[GFN1-xTB (tight binding)] W3MoS2Se6, freestanding sheet: hole mass (harmonic mean over directions) = 0.855 m_e
[mBJ] TaBiPb2O6 (R-3): electron effective mass = 0.69 m_e
[PBE+D3] AlInPAs (R3m): lowest optical phonon at the zone centre (negative if imaginary) = 66.07 cm⁻¹
[PET-OMAD-S+D3(BJ) (machine-learned potential)] SnKP (P63mc), using the KSnAs cell parameters: bulk modulus = 25 GPa
[optB86b-vdW] HgNi2Se3 (P-3m1) (remark: doubtful: it includes the strain energy of another functional's geometry): formation energy = -0.29 eV/atom
[r2SCAN meta-GGA] hexagonal hafnium diboride, ε_[0001] = +0.8%, uniaxial: lowest optical phonon at the zone centre (negative if imaginary) = 442.3 cm⁻¹
[DFT-LDA] NiCoSi4 (P4/mmm), 1.5 GPa: density of states within about 0.2 eV of the Fermi level = 0.177 states/eV per atom
[PET-MAD-S 1.6 (machine-learned potential)] AgRb5Se3 (P-62m): volume = 40.8 Å³/atom
[r2SCAN+SOC] Na3VO4 (I-42m), on the lattice of Ag3VO4: electron effective mass = 2.61 m_e
[DFT (PBEsol)] TiTaN2 (Amm2): density = 10.53 g/cm³, mean distance to the nearest neighbour = 2.168 Å, lattice constant a = 5.557 Å, lattice constant b = 2.898 Å, lattice constant c = 15.09 Å, mean distance from the Ti site to its 6 nearest neighbours = 2.170 Å
[WC] corundum-type gallium sesquioxide (remark: doubtful: it includes the strain energy of another functional's geometry): formation energy = -1.91 eV/atom [experiment: Ga2O3 (C2/m): formation enthalpy = -1089 kJ/mol (298.15 K)]
[r2SCAN meta-GGA] WMoN2 (P3m1), +3% biaxial strain in the (10-10) plane (remark: doubtful: the average over energy may be far from the value at the Fermi level itself, and can even change the other way): density of states within about 0.2 eV of the Fermi level = 0.628 states/eV per atom